Formula	System	Method	Remark	Weight of the assigned motion in the band [%]
OH-terminated α-cristobalite SiO₂(101) with 4.9 single Si-OH groups per nm²	band of the Ge-O stretch of OH bonded to Ge (mixed with the motion of the slab's own bonds; the lower in wavenumber of 2 such; one mode per cell) at the reacting site after the step Ge-O-H* + Hf(NMe2)4 → Ge-O-Hf(NMe2)3* + HNMe2 (earlier: GeCl4 binds at O-H and loses Cl as HCl, then H2O replaces the grafted group's Cl with OH, releasing HCl (three times)), 1.6 nm² cell	r2SCAN+rVV10	the product may have lower forms; less sure, as it couples to atoms that were held	57